First-principles data

Compound, Space group, Case, Theory, Calculated largest energy gap near the Fermi level [eV], Calculated E_gap (HOMO-LUMO) [eV], experiment
wurtzite MgTe, P63mc, "neutral Te vacancy, 36-atom cell", HSE06, 1.990, 1.990, "undoped MgTe (β, wurtzite, P63mc): band gap 3.49 eV (direct)"